DFT results

DFT-HSE06 run on (010) Ba₄InNbO₈ surface in Cmmm, O termination above Ba₂O, from the bulk band edges finished: ionisation energy = 4.54 eV